Calculated properties

| compound | case | method | remark | result |
|---|---|---|---|---|
| bare (111) face of copper | reaction Co(CO)3(NO) → Co(CO)3* + NO* at a full inhibitor layer of butanethiol (bound by BuSH → C4H9S* + ½ H2; 6.1 per nm²), supercell area of 1.48 nm² | optB88-vdW//r²SCAN+rVV10 | not checked against measurements; from a constrained structure, not a true saddle; the inhibitors move aside, over an unknown barrier | E$_{TS}$ relative to the separated reactants 3.23 eV; activation energy E$_{a}$ referenced to the adsorbed state 3.68 eV; E$_{TS}$(inhibited) − E$_{TS}$(uninhibited), each at its best site 3.47 eV |
| Ru(0001)-(2×2)-O (0.25 ML, hcp sites) | reaction [C4H9S]* + HfCl4 → Cl* + [C4H9S]HfCl3* at a full inhibitor layer of butanethiol (bound by BuSH → C4H9S* + ½ H2; 5.7 per nm²), less one molecule per cell,, supercell area of 1.76 nm² | optB88-vdW//r²SCAN+rVV10 | not checked against measurements; the reference layer relaxed to a lower form; the top may be a constrained point on the way into the layer | E$_{TS}$ relative to the separated reactants 1.61 eV |